We ran MACE-MPA-0 (machine-learned potential) on Tl3Co2Mn in P4/mmm, #123 and found that its volume per atom is 18 A^3/atom.